| formula | symmetry | method | energy of formation [eV per atom] |
|---|---|---|---|
| Li<sub>3</sub>(SO<sub>4</sub>)Br | P6<sub>3</sub>mc | r2SCAN | -1.96 |
| ZnS<sub>2</sub>O<sub>6</sub>F<sub>2</sub> | R-3 | r2SCAN | -1.65 |
| Mg<sub>2</sub>Pt<sub>2</sub>GeSi | P2<sub>1</sub>/m | LDA | -0.71 |
| tribarium silicate (Ba<sub>3</sub>SiO<sub>5</sub>) | I4/mcm | r2SCAN | -3.16 |
| C15 LaRh2 | Fd-3m | PBE | -0.68 |
| LiLa<sub>2</sub>Ir<sub>3</sub> | P6<sub>3</sub>/mmc | PBE | -0.55 |
| X2-scandium oxyorthosilicate | - | r2SCAN | -3.56 |
| SrThAl4 | P6/mmm | r2SCAN | -0.37 |